Computed values

harmonic transition-state theory on r2SCAN+rVV10//rev-vdW-DF2 predicts that the reaction Ru(CH2CHCHCH2)(PhEt)* → Ru(PhEt)* + CH2CHCHCH2* on Ru(0001) precovered with 7.5 O per nm² (1.59 nm² cell, PhEt: ethylbenzene) (remark: the same calculation in rev-vdW-DF2 missed its lab check on clean surfaces' barriers; an adsorbate's ring lies on the surface, and has nearly left its metal; an adsorbed state may be short-lived; the barrier may be far too high, as the path may not begin at the reactant's lowest pose; DFT didn't follow the whole path; the saddle is mainly another motion than the bond's breaking; may be too fast, as any rise to the separated fragments isn't counted) has a base-10 logarithm of the forward reaction rate constant in s⁻¹ at 200 °C of -11.0, a base-10 logarithm of the forward reaction rate constant in s⁻¹ at 300 °C of -6.4 and a base-10 logarithm of the forward reaction rate constant in s⁻¹ at 400 °C of -3.2.